Simulation summary

| Formula | Case | Method | Remark | Vertical CTL (-1 → -2) referenced to the VBM of a-InGaZn₄O₇ [eV] | E_rel (q: -1 → -2, after the vertical transition) [eV] | ΔQ (-1/-2) [amu^½ Å] |
|---|---|---|---|---|---|---|
| oxygen interstitial near the heterointerface of an amorphous HfO₂ film on amorphous InGaZn₄O₇ | 1.6 Å into the amorphous HfO2 from interface 2, bonded to 1 O at charge +2, bonded to 1 Hf + 1 In + 2 Zn at charge -2 | HSE06 | one site in one model; the defect moves or rebonds away from this site; its depth differs with its charge; this method missed its lab check; includes rebonding | 3.29 | 1.30 | 12.8 |